Calculated properties

Task: estimate the DFT (r2SCAN) result for Sr2P2S6 (No. 14).
Answer: E(VB) − E(VB−1) 0.00 eV

Q: What does DFT (r2SCAN) give for Pt5La (No. 191)?
A: The D(EF) with spin-orbit interaction is 0.68 per eV per atom and the atomisation energy per atom including spin-orbit effects is 5.73 eV per atom.

Q: What does r²SCAN+rVV10 give for CrMo2Te4Se2 (R3m)?
A: The average atomic basin volume of chromium from Bader analysis is 10.8 Å^3, the average atomic basin volume of molybdenum from Bader analysis is 15.9 Å^3, the average atomic basin volume of tellurium from Bader analysis is 29.3 Å^3 and the average atomic basin volume of selenium from Bader analysis is 26.5 Å^3.

Q: What does r²SCAN+U shifted to the HSE06 gap give for Co2Ti3VP6O24 (No. 1)?
A: The refractive index n at 36° from [010] (λ = 589 nm) is 0.93, the real part of the refractive index at 589 nm with the electric field 54° off the a axis is 1.89 and the principal refractive index at 589 nm (axis inclined 57° to c) is 1.89.

Q: What does DFT (r2SCAN) give for PuNi3-type Ni3Pr (remark: 4f levels left out)?
A: The theoretical bandgap energy is 0.00 eV.

Q: What does DFT (r2SCAN) give for SnPdRhMn (No. 119)?
A: The average atomic basin volume of manganese from Bader analysis is 11.2 Å^3, the average atomic basin volume of rhodium from Bader analysis is 18.3 Å^3, the average atomic basin volume of palladium from Bader analysis is 17.4 Å^3 and the average atomic basin volume of tin from Bader analysis is 16.3 Å^3.

Task: estimate the DFT (r2SCAN) result for Sc2Eu3Sb3O14 (No. 8).
Answer: μ_0M_s 0.81 T and spin polarization P at the Fermi energy 98 %

Task: estimate the DFT (r2SCAN) result for Zn4Au2Ba3 (No. 12).
Answer: Bader partial charge averaged over Ba sites 1.23 e, Bader partial charge averaged over Au sites -1.18 e and Bader partial charge averaged over Zn sites -0.33 e

Task: estimate the r²SCAN shifted to the HSE06 gap result for ZnPbTl2F6 (No. 148).
Answer: refractive index in the long-wavelength limit 1.83, ion-clamped dielectric constant 3.36, optical constant n at 589 nm 1.87, birefringence Δn at long wavelengths 0.018, optical birefringence at 589 nm 0.023 and Abbe no. 30

Q: What does DFT (r2SCAN) give for In5Mg2 (No. 127)?
A: The interband ε2 at 0.5 eV is 171, the interband ε2 at 0.75 eV is 70, the interband ε2 at 1 eV is 53, the interband ε2 at 1.25 eV is 47, the interband ε2 at 1.5 eV is 25 and the interband ε2 at 2 eV is 15.

Q: What does DFT (r2SCAN) give for Ac2Hg3O6 (C2/m)?
A: The atomic volume is 19.1 A^3/atom.

Task: estimate the r²SCAN+rVV10 result for PaY2Cs3S6 (No. 12).
Answer: formation energy per atom -2.01 eV per atom

Task: estimate the DFT (r2SCAN) result for Cu3LaSr (No. 63).
Answer: hyperbolic spectral bandwidth Δ(ħω) 0.00 eV and average interband ε₂ between 800 and 2500 nm 38

Q: What does hybrid DFT (HSE06) give for TiK2SeS2 (No. 63)?
A: The theoretical bandgap energy is 1.85 eV.

Task: estimate the DFT (r2SCAN) result for Ir4Ni2Co3 (No. 12).
Answer: absolute value of the spin moment μS at the Co site (SOC included) 2.00 Bohr magnetons, absolute value of the spin moment μS at the Ni site (SOC included) 0.91 Bohr magnetons, absolute value of the spin moment μS at the Ir site (SOC included) 0.42 Bohr magnetons and total spin moment M_spin with spin–orbit coupling (SOC) 9.04 μB per formula unit

Task: estimate the DFT (r2SCAN) result for Pt6CuSn (P4/mmm).
Answer: interband ε2 at 3 eV 14 and interband ε2 at 5 eV 6.5

Q: What does DFT (r2SCAN) give for RuRh2Al3 (P4/mmm)?
A: The elastic constant C11 is 384 GPa, the elastic constant C12 is 131 GPa, the elastic constant C13 is 134 GPa, the elastic constant C33 is 389 GPa, the elastic constant C44 is 123 GPa and the elastic constant C66 is 130 GPa.

Q: What does DFT (r2SCAN) give for CaK2H3F (No. 71)?
A: The effective mass of electrons is 0.87 m₀.

Q: What does DFT (r2SCAN) give for RbYMo2O8 (P-3m1)?
A: The E(VB) − E(VB−1) is 0.00 eV.

Q: What does DFT (r2SCAN) give for UPa3K4N8 (No. 166)?
A: The U 6d PDOS per atom integrated over occupied states is 1.8, the VBM-referenced center of mass of the occupied U 6d partial DOS is -3.26 eV, the U 5f PDOS per atom integrated over occupied states is 2.7, the VBM-referenced center of mass of the occupied U 5f partial DOS is -1.36 eV, the N 2p PDOS per atom integrated over occupied states is 3.9 and the VBM-referenced center of mass of the occupied N 2p partial DOS is -2.62 eV.

Q: What does r²SCAN+U give for Ba2BiCoO6 (I4/mmm)?
A: The absolute value of the spin moment μS at the Co site (SOC included) is 2.86 Bohr magnetons.

Q: What does DFT (r2SCAN) give for Pt3Pr7 (No. 186) (remark: metallic, and in good metals electrons carry most of the heat)?
A: The electronic thermal conductivity from the Wiedemann–Franz law at 300 K is 2.7 W m-1 K-1, the ratio of bulk to shear moduli (K/G) is 3.27, the speed of sound (longitudinal) is 2.94 km/s, the vt is 1.37 km/s, the mean sound speed is 1.54 km/s, the θ_Debye is 148 K and the amorphous limit of the lattice thermal conductivity is 0.33 W m-1 K-1.

Q: What does r²SCAN+rVV10 give for 2H-chromium disulfide?
A: The atomic volume is 16.9 A^3/atom.

Task: estimate the r²SCAN+rVV10 result for In2MnSeS3 (No. 1).
Answer: average spin moment per Mn atom including induced moments 5 Bohr magnetons

Q: What does DFT (r2SCAN) give for ZnAu2Y (No. 225)?
A: The Bader partial charge averaged over Y sites is 1.81 e, the Bader partial charge averaged over Au sites is -1.05 e and the Bader partial charge averaged over Zn sites is 0.30 e.

Task: estimate the DFT (r2SCAN) result for Zn3Ag4Y2 (No. 69).
Answer: C_abs/V of a small sphere in water (400–700 nm) 23 μm²/μm³ and C_abs/V of a small sphere in water (700–1350 nm) 5.0 μm²/μm³

Task: estimate the r²SCAN+U shifted to the HSE06 gap result for URb2I4F2 (No. 12).
Answer: photon energy hν at the 1 per micron onset of direct absorption 3.97 eV, theoretical onset energy in excess of the band gap Eg 0.65 eV, photon energy hν at the 10 per micron onset of direct absorption 4.64 eV, α_dir(589 nm) 0.00 per μm and photovoltaic efficiency limit of a 0.5 μm film from direct optical transitions 0.2 %

Task: estimate the DFT (r2SCAN) result for K2SrCr3H12 (R-3m).
Answer: magnetization M 0.00 μB per atom

Q: What does DFT (r2SCAN) give for Rb2TeOF4 (Cmcm)?
A: The theoretical Eg^dir (with SOC) is 5.55 eV.

Q: What does DFT (r2SCAN) give for Y3Ru3Ge2Si (P-62m)?
A: The CIELAB lightness is 75, the CIELAB a* is 3, the color parameter b* is 7 and the colour coordinate C* (CIELAB) is 7.

Task: estimate the DFT (r2SCAN) result for CuPt8Pd2 (No. 12).
Answer: D(EF) with spin-orbit interaction 1.21 per eV per atom

Q: What does DFT (r2SCAN) give for NiCa2SrBa (No. 123)?
A: The CIELAB lightness is 81, the CIELAB a* is -2, the color parameter b* is 4 and the colour coordinate C* (CIELAB) is 4.